Simulation summary

Task: estimate the HSE result for Hf₀.₅Zr₀.₅O₂:(Y,W) in the polar Pca2₁ phase, on 12.5% and 6.25% of cation sites respectively (σ = 0, Hf₁₃Zr₁₃Y₄W₂O₆₄ SQS (one configuration), monodomain, direction 1 = longest axis, direction 3 = +P defined from the fluorite structure) (remark: not checked against measurements).
Answer: piezoelectric charge constant d33 -2.4 pm/V, piezoelectric charge constant d31 -7.8 pm/V, piezoelectric charge constant d32 -1.3 pm/V, piezoelectric charge constant d15 -6.6 pm/V, piezoelectric charge constant d24 4.8 pm/V and effective thin-film piezoelectric constant d33,f, clamped in plane, along c -4.52 pm/V

Q: What does r²SCAN ΔSCF on r²SCAN+rVV10 geometries give for an Al atom (bonded to 3 Br, and to O of the surface) of intact adsorbed AlBr3 on α-cristobalite SiO₂ (101) with silanol number αOH = 4.9 nm⁻² (single silanols) (0.61 nm⁻² coverage) (remark: its lab check passed, but had no case like this; its calibration, in a metal, may not carry over)?
A: The EB(Al 2p3/2) (adsorbate-free surface E_vac = 0, calibrated to one experimental line) is 80.94 eV.

Task: estimate the RPBE + harmonic transition-state theory on rescaled rev-vdW-DF2 geometries and vibrations result for outward diffusion of F at the Al-terminated γ-TiAl(110) surface (indices of the four-atom cell, 1.5 F atoms/nm², from its most stable site 2.15 to 5 Å deep to that up to 2.15 Å deep) (remark: not checked against measurements).
Answer: log10 k (k in s⁻¹) at 200 °C 9.7, log10 k (k in s⁻¹) at 300 °C 10.2 and log10 k (k in s⁻¹) at 400 °C 10.6

Q: What does r²SCAN give for an O atom (bonded to 3 Zn; 3.30 Å from the defect) at an O vacancy holding one H (charge -1; as H on metal; the missing O was bonded to 1 Ga and 2 Zn; nearest metals Zn at 1.6 Å, Ga at 1.7 Å, Zn at 2.1 Å, Zn at 2.8 Å and Zn at 3.7 Å) in amorphous InGaZnO4 of low density (5.24 g/cm³) (remark: such values missed their lab check; a learned potential made the glass; it may ionize in a larger cell; metals trap two of the electrons, and in HSE06 such forms are almost never as stable as charge +1)?
A: The C_Q(¹⁷O) is 3.86 MHz and the quadrupole asymmetry parameter η is 0.33.

Q: What does r²SCAN give for the recoil ejection of SiF from the surface of F-modified (100) Si (2×1 reconstruction, starting termination of one H per dimer atom, 0.8 F-for-H substitutions per nm²) (whole SiF group kicked along the outward surface normal, 3 Si–Si bonds to the surface, group's Si atom 1.51 Å below the topmost atom, 1.18 nm² cell, 0 K)?
A: The mean length of its Si-Si bonds to the surface (before the kick) is 2.37 Å, the Si-F bond length within the group (before the kick) is 1.62 Å and the total Bader charge of the group before recoil is -0.09 e.

Q: What does r²SCAN give for a substitutional Mo impurity (Mo_Ag) in Ag (Fm3̄m, cubic)?
A: The local moment of the impurity atom is 3.0 Bohr magnetons and the change in total magnetic moment due to the defect is 3.5 Bohr magnetons.

Q: What does LAK on r²SCAN geometries give for an O atom (bonded to 2 In and 2 Zn; 3.78 Å from the defect) at an O vacancy (charge 0; the missing O was bonded to 1 In and 3 Zn; nearest metals In at 1.7 Å, Zn at 1.8 Å, Zn at 1.9 Å, Zn at 2.3 Å and Zn at 3.4 Å) in amorphous In-Zn mixed oxide with a molar In-to-Zn ratio of 1:3 (remark: such values missed their lab check; a learned potential made the glass)?
A: The C_Q(¹⁷O) is -1.57 MHz.

Task: estimate the scalar-relativistic LDA result for an isolated pair of neutral Cu and Ir atoms (lowest electronic state found, spin-unrestricted) (remark: unlike r2SCAN's).
Answer: number of spin-up minus spin-down electrons with the atoms 1.6 Å apart 0.00

Q: What does B2GP-PLYP-D3(BJ)//ωB97X-D3(BJ) give for the gas-phase dissociative electron attachment e⁻ + cod → C8H11⁻ (SMILES [CH]1/C=C\CC/C=C\C1) + H (parent molecule: 1,5-cyclooctadiene) (remark: not checked against measurements)?
A: The minimum energy thermochemically required for the reaction at 0 K is 2.97 eV.

Task: estimate the r²SCAN + defect scattering theory result for Si-site Al (Al_Si) in Mo1 Si2 (I4/mmm, tetragonal) (remark: not checked against measurements; only the initial slope, as a whole at.% may add far less; may not be converged with the cell's size).
Answer: orientationally averaged specific residual resistivity (dilute limit) 13.9 μΩ cm per at.%, dρ_0,a/dc (c → 0) 14.4 μΩ cm per at.% and dilute-limit defect resistivity per at.% for current along c 13.0 μΩ cm per at.%

Q: What does DD-r²SCAN give for a missing O atom (v_O) in hexagonal GeO₂ (lowest-energy structure taken separately for each charge) (remark: not checked against measurements)?
A: The charge-state transition level (0/2+) referenced to the VBM is 3.71 eV, the pressure dependence of the (+2/0) level above EV, d(ET − EV)/dP is 23 meV/GPa and the pressure dependence of the (+2/0) level depth below EC, d(EC − ET)/dP is 24 meV/GPa.

Q: What does ωB97M(2)//PBE0-D3(BJ) give for the gas-phase reaction Zr(N(CH3)2)3Cp → Zr(N(CH3)2)2(CH3N)Cp + CH3 (remark: not checked against measurements)?
A: The molar enthalpy of reaction at 298 K is 343.8 kJ mol⁻¹.

Q: What does PBEsol (partly with r²SCAN force constants) + T-matrix and Boltzmann transport give for In-site Re (Re_In) in zinc-blende InP (F4̄3m, cubic) (neutral point defects, number density 1·10²⁰ cm⁻³) (remark: the same calculation in r2SCAN missed its lab check; from a small supercell, whose images affect the defect strongly)?
A: The 200 K lattice thermal conductivity is 39.5 W/(m·K), the 400 K lattice thermal conductivity is 20.6 W/(m·K) and the 600 K lattice thermal conductivity is 13.4 W/(m·K).

Task: estimate the r²SCAN result for an O atom (bonded to 3 Ga at 1.86 to 1.88 Å) in amorphous oxide with a metal composition of In:Ga:Zn = 3:2:1 (defect-free, melt-quenched sample 2) (remark: such values missed their lab check; a learned potential made the glass).
Answer: C_Q(¹⁷O) 4.18 MHz and quadrupole asymmetry parameter η 0.24

Task: estimate the ωB97M-V without VV10//ωB97X-D3(BJ) result for gaseous InBr3(C2H4) (name: tribromo(ethylene)indium) (remark: not checked against measurements).
Answer: mean static electronic polarizability ⟨α⟩ 19.0 Å³

Q: What does r²SCAN give for Si-site B (B_Si) in sinoite (Si₂N₂O) (charge state -1) (remark: such values missed their lab check)?
A: The defect-induced change in the 1s binding energy of one oxygen atom 1.5 Å from the center of the defect (initial-state model, relative to the perfect crystal) is -1.42 eV, the initial-state N 1s core-level binding-energy shift relative to the perfect crystal, averaged over 3 atoms 1.6 Å from the defect center is -1.19 eV, the defect-induced change in the 1s binding energy of one nitrogen atom 3.2 Å from the center of the defect (initial-state model, relative to the perfect crystal) is -0.79 eV, the defect-induced change in the 1s binding energy of one nitrogen atom 3.3 Å from the center of the defect (initial-state model, relative to the perfect crystal) is -0.78 eV, the defect-induced change in the 1s binding energy of one oxygen atom 3.4 Å from the center of the defect (initial-state model, relative to the perfect crystal) is -0.70 eV and the defect-induced change in the 1s binding energy of one nitrogen atom 3.4 Å from the center of the defect (initial-state model, relative to the perfect crystal) is -0.75 eV.